Computed values

DFT (LDA) run on In2SeS (P-3m1), sheet, 2 layers finished: ionization potential = 6.06 eV
DFT-PBE run on In5NAs4(11-20) surface (R3m, no. 160), film thickness 8.5 Å finished: ionization potential = 5.02 eV